Q: What does HSEsol+SOC give for W2RhC in P63/mmc?
A: The DOS within ~0.2 eV of EF is 0.410 states/eV per atom.

Task: estimate the PBEsol result for CoB in P63/mmc (on the lattice of IrB) (remark: doubtful).
Answer: DOS within ~0.2 eV of EF 0.337 states/eV per atom, Fermi-surface average of vF 3.366 10⁵ m/s and maximum local spin moment 0.000 μ_B

Q: What does PBEsol give for Ni2B (dinickel boride) in #140 (+2.4% [001] uniaxial strain, lateral dimensions fixed)?
A: The DOS within ~0.2 eV of EF is 0.600 states/eV per atom, the strain energy per atom is 5.812 meV per atom and the longitudinal stress in uniaxial tension (+) or compression (−) is 8.905 GPa.

Q: What does OFR2 give for AgIn in #63?
A: The DOS within ~0.2 eV of EF is 0.323 states/eV per atom.